At the DFT (LDA) level, the (11-20) face of AlSr (R-3m) (6.7 Å film) shows a mean density of states in a window of roughly ±0.2 eV centred on E_F of 0.871 states/eV per atom.